DFT results

Within r2SCAN+rVV10, a bilayer of PtSSe (Se-Pt-S from the bottom) on H-MoTe2 in AbA BaC stacking (stacking listed bottom to top, anions in uppercase, layers strained to a common in-plane lattice constant) (remark: not checked against measurements) is found to have an interlayer distance between facing atomic planes of 3.366 Å, a dipole potential step (upper vacuum relative to lower vacuum) of -835.9 mV, an ω_shear (rigid layers) of 14.9 cm-1, an interlayer breathing mode frequency in the rigid-layer approximation of 25.5 cm-1 and a transferred electron density Δn (bottom layer → top layer) of 3.47 ×10¹² cm⁻².
Within optB86b-vdW, a two-layer slab of CdI₂-type PbBr₂ stacked parallel as AbC AbC (site order: bottom to top, uppercase = anion) (remark: not checked against measurements; sensitive to the choice of valence shells) is found to have an interlayer distance between facing atomic planes of 2.942 Å.